Calculations on monoclinic In₃GaSe₃S [Pm] with SevenNet-l3i5+D3(BJ) (machine-learned potential) yield a formation energy of -0.53 eV/atom.